First-principles data

Substitutional Re on the C site in 4H-carborundum in P6₃mc (4H, C(k) site, q = +1, 2 unpaired electrons, off-center Re) was studied in PBEsol (remark: from a small supercell, whose images affect the defect strongly), where its on-site IFC of Re (softest axis) equals 14.7 eV/Å², its middle eigenvalue of the on-site force-constant matrix of Re equals 34.2 eV/Å² and its on-site force constant of Re along the stiffest direction equals 34.2 eV/Å².